When CaGe2O5(100) with an IrO2(100) overlayer is calculated with r2SCAN+rVV10 with HSE06 band edges (remark: this method failed a lab check: a barrier's change between two metals on one substrate), the barrier height ΦBn is 1.26 eV and the barrier height ΦBp is 3.41 eV. When Sr6CaH12 (R-3) is calculated with r2SCAN, the mass density is 2.81 g/cm^3, the energy above the lowest-energy combination of other phases is 61 meV/atom, the cohesion energy is 2.72 eV atom⁻¹ and the density of states at the Fermi level is 0.23 per eV per atom. We ran r2SCAN+rVV10 with HSE06 band edges on GeSe(100) with a Nb5Te4(110) overlayer (remark: this method failed a lab check: a barrier's change between two metals on one substrate) and found that its barrier height ΦBn is 0.549 eV and its barrier height ΦBp is 0.783 eV. When Cu2CdGeTe4(001)/Mg2NF(001) is calculated with r2SCAN+rVV10, the work of separation is 0.906 J/m², the minimum interfacial distance is 1.96 Å and the interface dipole barrier is 1.15 eV.